Computed values

compound	symmetry	case	method	remark	result	expt.
AuVTi2	P42/mmc	wavelength: 633, thickness: 10	r²SCAN, from the optical spectrum	-	Drude plasma frequency 3.06 eV	-
PtGeS	Pmn21	-	r²SCAN	-	ρ_calc 9.39 g/cm3; E_compound − E_competing phases 33 meV per atom; E_coh per atom 4.82 eV/atom	-
SrBaLi2N2	P-3m1	-	r²SCAN+rVV10	-	lowest zone-center optical phonon frequency -112 1/cm; highest zone-centre vibrational frequency including the LO shift 505 1/cm	-
FeTiP	Pnma	-	r²SCAN	-	root mean square Fermi velocity 2.03 10⁵ m/s; ω_p²(majority spin) − ω_p²(minority spin) 0.0 eV²	-
MoLiO3	R3c	wavelength: 633, thickness: 10	GGA-PBEsol	-	red–green coordinate a* 34; b* component in CIE L*a*b* color space -16; C* (CIE L*C*h) 38; solar absorptance αs (flat surface) 51 %; light transmittance τv of a layer of thickness 10 nm under daylight illumination 93 %; hyperbolic bandwidth 0.00 eV	-
Cu4Se3S	P-43m	-	r²SCAN, from the Fermi surface	-	mean plasma energy ħω_p 4.90 eV	-
AuLiTe	F-43m	-	r²SCAN+rVV10	-	E_compound − E_competing phases 33 meV per atom; DOS at the Fermi level 0.01 per eV per atom	-
In2RuLi	Fm-3m	-	anisotropic Eliashberg theory in PBEsol	-	superconducting critical temperature Tc (anisotropic Migdal–Eliashberg) 0.0 K	-
LuCsO2	P63/mmc	temperature: 300	GGA-PBEsol	-	PBEsol-BTE mean phonon thermal conductivity at 300 K neglecting phonon-isotope scattering 7.17 W/(m K); average relative phonon linewidth at 300 K (PBEsol) 2.9 %; PBEsol BTE phonon MFP at 50% thermal conductivity accumulation at 300 K 21.8 nm	-
KTl2	Fd-3m	compare: structure	GGA-PBEsol	-	V0 (PBEsol) 33.27 A^3/atom; E_form at the PBEsol level -0.083 eV/atom	-
Ta4Sn3In5S8	P3m1	-	r²SCAN+rVV10	-	magnetic moment 0.00 Bohr magnetons per atom	-
NaNH2	Cmcm	-	r²SCAN+D3	-	magnetic moment 0.00 Bohr magnetons per atom	-
LuWRe	Imma	-	GGA-PBEsol	-	logarithmic average phonon frequency ω_log 14.7 meV; twice the first moment of the Eliashberg function α²F(ω) 66 meV²	-
Ga4In33Zn2Rh5	P4	-	r²SCAN	-	ρ_calc 7.72 g/cm3; E_coh per atom 2.90 eV/atom; DOS at the Fermi level 0.35 per eV per atom	-
NbO2I2	P-1	-	r²SCAN+D4	-	mean atomic volume 23.6 A^3/atom	-
AlCu3O2	P-3m1	-	rev-vdW-DF2	-	ρ_calc 6.38 g/cm3; E_compound − E_competing phases 97 meV per atom; DOS at the Fermi level 0.19 per eV per atom	-
Tl3Cu2Se3	P3m1	-	r²SCAN	-	heat of formation -0.32 eV/atom	-
SmTaO4	P2/c	-	r²SCAN	4f levels left out	calculated energy gap 4.51 eV	SmTaO4 (C2/c): optical gap = 3.68 eV (diffuse reflectance)
PdGeS3	C2/m	-	r²SCAN+rVV10	-	electron band mass 0.54 mₑ	-
InSiHS	P21/m	-	r²SCAN+rVV10	-	energy separation between the highest and second-highest valence bands at the VBM k-point 0.02 eV; closest approach in energy of the next band to the lowest conduction band in the vicinity of the CBM 0.01 eV; closest approach in energy of the top valence band to the next lower band around the VBM 0.00 eV; magnitude of the exchange splitting of the conduction band edge 0.00 eV; splitting between the spin-up and spin-down valence band maxima 0.00 eV; average in-plane hole effective mass 0.30 mₑ	-
CaBa2O2I2	I4/mmm	-	HSE	-	calculated energy gap 4.40 eV	-
antiperovskite InLa3O	-	-	r²SCAN	-	mean atomic volume 26.3 A^3/atom	-
Cd3MgBa2	R-3m	-	GGA-PBEsol	-	phonon-limited resistivity along the most conductive direction at 300 K 80.89 μΩ cm; electrical resistivity anisotropy ratio (max/min) 1.23; phonon-limited electrical resistivity at 77 K from the Ziman formula 19.62 μΩ cm; phonon-limited (1/ρ)(dρ/dT) at T = 300 K 0.34 % per K; electron momentum relaxation time at 300 K (Drude model) 3.8 fs; PBEsol plasma energy 3.87 eV	-
HgCs2Cl4	P21/c	-	r²SCAN	-	magnetic moment 0.00 Bohr magnetons per atom	-
BaLa2Se4	I-42d	-	r²SCAN+rVV10	-	ρ_calc 6.13 g/cm3; E_compound − E_competing phases -11 meV per atom; E_coh per atom 5.45 eV/atom	-
La3Ge3Cl2	C2/m	-	r²SCAN+rVV10	-	ρ_calc 5.66 g/cm3; E_compound − E_competing phases -47 meV per atom; E_coh per atom 5.06 eV/atom; DOS at the Fermi level 0.27 per eV per atom	-
Sc3N2S	P63/mmc	-	r²SCAN	-	mean atomic volume 13.3 A^3/atom	-
LuRbO2	I-42d	-	HSE	-	calculated energy gap 4.39 eV	-
Ta2CaNa2O7	I4/mmm	-	a calculation of effective masses (r²SCAN on HSE06's structure, without spin-orbit coupling)	or more	m*e along the heaviest axis 50 mₑ	-
SnNa5Te	P63/mmc	-	r²SCAN	-	intermediate-to-minimum plasma frequency ratio 9.8	-
RbBr2Cl	R3m	-	r²SCAN+rVV10	-	calculated Kane energy at the minimum direct band gap 0.01 eV	-
MgLiBN2	I-4m2	-	vdW-DF3-opt2	-	magnetic moment 0.00 Bohr magnetons per atom	-